{"formula": "TiVGe2", "sg": "P4/mmm", "xc": "MACE-MPA-0 (machine-learned potential)", "Hill-averaged shear modulus GH [GPa]": 47.23, "VRH Young's modulus [GPa]": 126.1, "single-crystal elastic constant C11 [GPa]": 190.2, "single-crystal elastic constant C12 [GPa]": 157.2, "single-crystal elastic constant C13 [GPa]": 37.87, "single-crystal elastic constant C33 [GPa]": 301.7}
{"formula": "Ca3AsCl3", "sg": "Pm-3m", "xc": "DFT (PBEsol)", "Hill-averaged shear modulus GH [GPa]": 27.10, "VRH Young's modulus [GPa]": 66.62, "single-crystal elastic constant C11 [GPa]": 97.99, "single-crystal elastic constant C12 [GPa]": 12.54, "single-crystal elastic constant C44 [GPa]": 19.81}